formula & space group & system & functional & remark & result \\
\hline
GaAl3P4 & P-43m & interstitial As, an ordered alloy & DFT-r2SCAN & the spin is unsure; a lower state may be missing & no. of unpaired electrons for defect charge +1 0.0; no. of unpaired electrons for defect charge -1 0.0 \\
tetragonal BaTiO$_{3}$ & P4mm, No. 99 & yttrium substituting for titanium & DFT-r2SCAN & the perfect host is probably unstable at 0 K & no. of unpaired electrons for defect charge +1 0.0 \\
MgAl$_{2}$O$_{4}$ spinel & Fd-3m, No. 227 & calcium substituting for magnesium & DFT-r2SCAN & - & no. of unpaired electrons for defect charge +1 1; no. of unpaired electrons for defect charge 0 0.0 \\
ordered Ga$_{0.875}$Al$_{0.125}$As & F-43m, No. 216 & zirconium substituting for aluminum, alloy with an ordered atomic arrangement & DFT-r2SCAN & - & no. of unpaired electrons for defect charge +1 0.0; no. of unpaired electrons for defect charge 0 1; on-site magnetic moment of Zr in the 0 charge state, integrated over the PAW sphere 0.53 μ_B \\